First-principles data

H-terminated Si(100)-(2×1) with one H per dimer atom, reaction Si-H* + ZrCp(NMe2)3 → Si-Zr(C5H5)(NMe2)2* + HNMe2 (ligand exchange on a hydrogen-ended surface), 1.18 nm² surface cell
functional: RPBE//r2SCAN+rVV10
remark: not checked against measurements
pre-reaction adsorption energy, negative when bound: 0.51 eV
net reaction energy including product desorption, from separated reactants to separated products: 0.68 eV
reaction energy excluding product desorption (separated reactants to adsorbed products): 1.34 eV
energy required to desorb the gaseous product: -0.67 eV

α-cristobalite SiO2(101) surface with 4.9 single silanols/nm², etch step (*O)2GeF2 + HF(g) → (*O)GeF3 + *OH (HF breaking the Ge-O back bond; once the site has reacted with 1 HF; Ge in place of the reacting Si atom), 1.63 nm² surface cell
functional: r2SCAN+rVV10
remark: not checked against measurements
initial-state adsorption energy Ead (negative for binding): -0.71 eV
reaction energy ΔEr (product relative to isolated reactants): -0.38 eV